Simulation summary

- cesium sodium arsenide (Cs3Na3As2) (R-3m, rhombohedral): HSE06 hybrid DFT formation energy -0.37 eV per atom
- Sr2CdB2O6 (C2/m, monoclinic): SevenNet-0 (machine-learned potential) formation energy -2.53 eV per atom
- CoPt3 (I4/mmm): HSE06 hybrid DFT formation energy -0.30 eV per atom
- intermetallic VMo4 (R-3m, rhombohedral): HSE06 hybrid DFT formation energy -0.10 eV per atom
- PtRuNi2Si2 (P4mm): PET-OMat-S (machine-learned potential) formation energy -0.54 eV per atom
- strontium calcium bromide (Sr3CaBr8) (I4/mmm, tetragonal): r2SCAN+D3(BJ)-ATM formation energy -2.56 eV per atom
- intermetallic Ti3MoRu4 (Pmmm, orthorhombic): r2SCAN+SOC formation energy -0.55 eV per atom
- Au6LiAg (Cmmm): DFT (PBEsol) (remark: doubtful: it relaxed to a cell whose proportions differ from the given one's by over 8%) formation energy -0.19 eV per atom
- CsGeTlCl6 (P312, trigonal): PET-MAD-S 1.6+D3(BJ) (machine-learned potential) formation energy -1.25 eV per atom
- Hf2N2Se (P-3m1, trigonal): r2SCAN meta-GGA formation energy -1.96 eV per atom
- LuCN2F (Cmcm, orthorhombic): r2SCAN meta-GGA formation energy -1.86 eV per atom
- cadmium indium tin oxide (CdIn2SnO6) (R3, rhombohedral): r2SCAN meta-GGA formation energy -1.73 eV per atom
- In2Ga4PAs5 (Pmm2): AM05 formation energy -0.29 eV per atom
- intermetallic ScMgPd6 (P4/mmm, tetragonal): PET-MAD-S 1.6 (machine-learned potential) formation energy -0.70 eV per atom
- ZnInAsSe (R3m): optB88-vdW formation energy -0.42 eV per atom
- BaSrCaFeS6 (F-43m, cubic): mBEEF formation energy -1.20 eV per atom
- Ba2CaSeO6 (Fm-3m, cubic): r2SCAN meta-GGA formation energy -2.42 eV per atom
- BaSeS (Cmcm, orthorhombic): PET-OMAD-S+D3(BJ) (machine-learned potential) formation energy -1.49 eV per atom
- Ag2ScGaSe2Te2 (C2, monoclinic): r2SCAN+D3(BJ)-ATM formation energy -0.67 eV per atom
- Mg2ZnCdS4 (I-4): PET-MAD-S 1.6 (machine-learned potential) formation energy -1.29 eV per atom
- stannite Ag2ZnSnTe4: PET-OMat-S (machine-learned potential) formation energy -0.23 eV per atom
- WMo2S2Se4 (Cm, monoclinic): DFT-LDA (remark: doubtful: it includes the strain energy of another functional's geometry) formation energy -0.81 eV per atom
- cesium potassium palladium oxide (CsKPdO2) (C2/m, monoclinic): MACE-MPA-0 (machine-learned potential) formation energy -1.05 eV per atom
- Na2Ga2S3Se (R3m, rhombohedral): vdW-DF3-opt2 (remark: doubtful: it includes the strain energy of another functional's geometry) formation energy -0.28 eV per atom
- tantalum rhodium phosphide (TaRhP) (P-62m, hexagonal): vdW-DF3-opt1 (remark: doubtful: it includes the strain energy of another functional's geometry) formation energy -0.80 eV per atom
- zinc gallium lead nitride (ZnGa2PbN4) (Pmm2, orthorhombic): rVV10 (remark: doubtful: it includes the strain energy of another functional's geometry) formation energy 0.03 eV per atom
- RhCu2Ga (P4/mmm): r2SCAN meta-GGA formation energy -0.33 eV per atom
- Ti2VSi2Ge (Cmmm, orthorhombic): r2SCAN meta-GGA formation energy -0.42 eV per atom
- intermetallic VPd7 (I4/mmm, tetragonal): HSE06 hybrid DFT formation energy -0.23 eV per atom
- ZnAlAsO (Pca2_1, orthorhombic): PBEsol+D3 (remark: doubtful: it includes the strain energy of another functional's geometry) formation energy -1.00 eV per atom
- La3As2P (P-3m1, trigonal): r2SCAN meta-GGA formation energy -1.84 eV per atom
- niobium vanadium aluminum nitride (Nb2VAlN2) (Imm2, orthorhombic): PET-OMat-S (machine-learned potential) formation energy -0.64 eV per atom